Computed values

| crystal | space group | case | functional | remark | result |
|---|---|---|---|---|---|
| ZrOHI | R-3m | on the lattice of ThOHI | rVV10 | - | lowest optical phonon frequency at Γ (imaginary shown as negative) -145.2 cm-1 |
| MgGdCu₂ | Fm3̄m | - | r2SCAN | - | lowest optical phonon frequency at Γ (imaginary shown as negative) 83.26 cm-1 |
| Ni₅AuSn₆ | R3̄ | (0001) in-plane biaxial strain of -2.25%, no out-of-plane cell relaxation | PBEsol | - | lowest optical phonon frequency at Γ (imaginary shown as negative) 67.62 cm-1 |
| Mg₄ZnS₄Se | R3m | - | PBEsol | - | lowest optical phonon frequency at Γ (imaginary shown as negative) 38.96 cm-1; ε∞ (isotropic average) 4.691; direction-averaged n(0) 2.166; birefringence n∥ − n⊥ relative to the optic axis -0.053 |
| Zr3Te2Se | R32 | - | HSE06 | - | lowest optical phonon frequency at Γ (imaginary shown as negative) 116.7 cm-1 |
| CaZnGe | P6₃/mmc | - | HISS | - | lowest optical phonon frequency at Γ (imaginary shown as negative) 75.59 cm-1 |
| Zn₂SSe | I4̄2d | - | PBEsol | - | lowest optical phonon frequency at Γ (imaginary shown as negative) 75.86 cm-1 |
| K₂NaLiZn₂Se₄ | C222 | - | PET-OMAD-S (machine-learned potential) | - | lowest optical phonon frequency at Γ (imaginary shown as negative) 61.96 cm-1 |
| RbFeO₆Cl | P312 | - | HSE06 | - | lowest optical phonon frequency at Γ (imaginary shown as negative) 69.21 cm-1 |
| Fe2GaV | Fm-3m | - | r2SCAN | - | lowest optical phonon frequency at Γ (imaginary shown as negative) 233.4 cm-1 |
| Cd₃Hg₃Se₅Te | P3m1 | - | r2SCAN | - | lowest optical phonon frequency at Γ (imaginary shown as negative) 15.29 cm-1 |
| Na₂LiTaS₄ | P4̄2m | - | HSE06 | - | lowest optical phonon frequency at Γ (imaginary shown as negative) 47.43 cm-1 |
| AlVO4 | P2/c | - | SevenNet-l3i5 (machine-learned potential) | - | lowest optical phonon frequency at Γ (imaginary shown as negative) 133.6 cm-1 |
| Ca₂MgNP | P4/mmm | - | PET-OMat-S (machine-learned potential) | - | lowest optical phonon frequency at Γ (imaginary shown as negative) -49.94 cm-1 |
| K2ZnSiS4 | I-4 | - | PET-OMAD-S (machine-learned potential) | - | lowest optical phonon frequency at Γ (imaginary shown as negative) 61.12 cm-1 |
| NiAs-type NbS | P6₃/mmc | - | r2SCAN | - | lowest optical phonon frequency at Γ (imaginary shown as negative) 145.8 cm-1 |
| SnCl₃ | C2/m | at 2 GPa | HSE06+D3 | doubtful: the cells may differ in a second way, such as a distortion that only some of them made, so their differences needn't come from the stated change | lowest optical phonon frequency at Γ (imaginary shown as negative) 38.17 cm-1 |
| La₂Au₄ZnGaIn₂ | C222 | - | r2SCAN | - | lowest optical phonon frequency at Γ (imaginary shown as negative) 33.44 cm-1 |
| Zr₂Ti₂GeSi | P4mm | +2% biaxial strain parallel to (001) | r2SCAN | - | lowest optical phonon frequency at Γ (imaginary shown as negative) 125.5 cm-1 |
| HfRhPdSn | F4̄3m | same cell size and shape as HfRhNiSn | PBEsol | - | lowest optical phonon frequency at Γ (imaginary shown as negative) 97.85 cm-1 |
| Cs₅CuO₂Te | P4/mmm | at 1.5 GPa | PBEsol | - | lowest optical phonon frequency at Γ (imaginary shown as negative) 30.38 cm-1 |
| Ga₃Al₂P₂Sb₃ | R3m | - | MACE-MPA-0 (machine-learned potential) | - | lowest optical phonon frequency at Γ (imaginary shown as negative) 34.63 cm-1 |
| Zr₂N₂O | I4/mmm | - | SevenNet-0+D3(BJ) (machine-learned potential) | - | lowest optical phonon frequency at Γ (imaginary shown as negative) 126.1 cm-1 |
| Sb₄O₂S₂TeSe | Cm | -2% strain applied along the [010] axis | r2SCAN+D3(BJ) | - | lowest optical phonon frequency at Γ (imaginary shown as negative) 35.68 cm-1 |